DFT-r2SCAN run on OsTlO₃ (R3̄) finished: lattice parameter a = 5.341 angstrom, c lattice constant = 20.51 angstrom, crystal density = 8.701 g/cm^3, mean NN distance = 2.063 angstrom, closest atom–atom distance = 1.948 angstrom
DFT-r2SCAN run on TiNi₁₂Sb₃ (P4/mmm) finished: lattice parameter a = 3.671 angstrom, c lattice constant = 14.57 angstrom
DFT-r2SCAN run on Fr₂NaTlCl₆ (Fm3̄m), mercury incorporated on the sodium sublattice (Hg_Na), 1/4 substitution finished: lattice parameter a = 10.78 angstrom, avg. dopant–NN distance (6 neighbors) = 2.709 angstrom, relative change in mean atomic volume = 0.577 %
DFT-PBEsol run on Mg3In2Sn3 (P-1) finished: lattice parameter a = 4.258 angstrom, lattice parameter b = 4.592 angstrom, c lattice constant = 10.20 angstrom
DFT-r2SCAN run on Co₆Al₅Ge (Cmmm), copper incorporated on the cobalt sublattice (Cu_Co) (14-fold site), doped with 8.33% copper finished: lattice parameter a = 4.037 angstrom, lattice parameter b = 12.09 angstrom, c lattice constant = 5.697 angstrom, avg. dopant–NN distance (14 neighbors) = 2.655 angstrom, relative change in mean atomic volume = 1.735 %
DFT-r2SCAN run on Mg3Ru2Ga3 (P-62m), Pt substituting for Ru, 1 in 6 finished: lattice parameter a = 7.114 angstrom, c lattice constant = 2.994 angstrom, avg. dopant–NN distance (11 neighbors) = 2.742 angstrom, relative change in mean atomic volume = 0.478 %
DFT-r2SCAN run on Hf₈C₃N₄ (C2/m), boron incorporated on the carbon sublattice (B_C) (site 1 of 2), 1/6 substitution finished: lattice parameter a = 9.147 angstrom, lattice parameter b = 9.176 angstrom, c lattice constant = 6.471 angstrom, avg. dopant–NN distance (6 neighbors) = 2.299 angstrom, relative change in mean atomic volume = 0.793 %
r2SCAN+rVV10 run on TaS2 (R-3m), Li substituting for Ta, 1 in 8 finished: lattice parameter a = 3.413 angstrom, c lattice constant = 35.56 angstrom, avg. dopant–NN distance (6 neighbors) = 2.476 angstrom, relative change in mean atomic volume = 1.042 %